Calculated properties

Ge6La5 in Cmmm, No. 65 was studied in r2SCAN, where its bulk modulus B equals 68 GPa. Within r2SCAN, Ba2CdO3 in C2/c, No. 15 is found to have a bulk modulus B of 66 GPa. GaPtY2 in P21/m, No. 11 was studied in r2SCAN, where its bulk modulus B equals 85 GPa. Within r2SCAN+rVV10, ordered Hg0.4Cd0.6Te0.2Se0.8 in Imm2, No. 44 is found to have a bulk modulus B of 50 GPa.